Al₆Ga₃InSc₂P₁₂ [P1, triclinic]; LDA; theoretical band gap: 1.48 eV
Pd₃Pt₅Se₈ (palladium platinum selenide) [P1, triclinic]; r²SCAN (remark: doubtful: so small a gap may close between the k-points); theoretical band gap: 0.08 eV
Bi₂Sb₄Te₉ [Cm, monoclinic], 2D form, layer number N = 1; PBE+D3(BJ); theoretical band gap: 0.81 eV
BaAg₂SnSe₄ (barium silver tin selenide) [I222, orthorhombic]; PBEsol (remark: doubtful: the gap is so narrow that the bands may be crossed or inverted); theoretical band gap: 0.04 eV [expt.: band gap 1.42 eV (orthorhombic)]
GeSiO4 [Pmn21], (100) surface, 7.0 Å film; PBEsol; theoretical band gap: 1.13 eV
Rb₅H₄Cl (001) surface [I4/mmm, tetragonal], 6.2 Å thick film; HSE06@PBE; theoretical band gap: 3.66 eV
Rh₂O₃ (rhodium oxide) [R3̄c, rhombohedral]; HSE06; theoretical band gap: 2.44 eV [expt.: optical gap 1.22 eV (corundum, 298 K, indirect, reflectance)]
InGa₂AlP₄ (indium gallium aluminum phosphide) [Amm2, orthorhombic]; PBE; theoretical band gap: 1.18 eV